DFT results

## orthorhombic Ca$_3$Cu$_6$P$_5$ (Pmmn)
r2SCAN results
mean Bader basin volume V$_{Bader}$ of Ca: 12.8 Å^3
mean Bader basin volume V$_{Bader}$ of Cu: 13.0 Å^3
mean Bader basin volume V$_{Bader}$ of P: 21.2 Å^3